DFT results

[PBEsol+DMFT] CoGaGe [P4/nmm], +2.4% biaxial strain in the (001) plane, other dimensions held: largest lasting moment of a d shell in the paramagnet = 0.327 μB, largest instantaneous moment of a d shell = 1.392 μB, mass enhancement of the quasiparticles = 1.565
[PBEsol+DMFT] Mn2Co3Sn [Cmmm]: largest lasting moment of a d shell in the paramagnet = 3.398 μB, largest instantaneous moment of a d shell = 3.583 μB
[PBEsol+DMFT] TaMo3O8 [R-3]: largest lasting moment of a d shell in the paramagnet = 1.987 μB, largest instantaneous moment of a d shell = 2.381 μB
[PBEsol+DMFT] Fe2TeSeS2 [Pm]: largest lasting moment of a d shell in the paramagnet = 0.189 μB, largest instantaneous moment of a d shell = 1.619 μB, mass enhancement of the quasiparticles = 1.239
[PBEsol+DMFT] Mn2Co3Si [Cmmm], +3% biaxial strain in the (001) plane, other dimensions held: largest lasting moment of a d shell in the paramagnet = 3.556 μB, largest instantaneous moment of a d shell = 3.714 μB
[PBEsol+DMFT] delafossite copper aluminum dioxide [R-3m]: largest lasting moment of a d shell in the paramagnet = 0.003 μB, largest instantaneous moment of a d shell = 0.364 μB
[PBEsol+DMFT] MnNi2Al4 [R-3m]: largest lasting moment of a d shell in the paramagnet = 1.842 μB, largest instantaneous moment of a d shell = 2.489 μB, mass enhancement of the quasiparticles = 3.014
[PBEsol+DMFT] TaW4MoN6 [P-6m2], +3% biaxial strain in the (11-20) plane: largest lasting moment of a d shell in the paramagnet = 0.150 μB, largest instantaneous moment of a d shell = 1.759 μB, mass enhancement of the quasiparticles = 1.044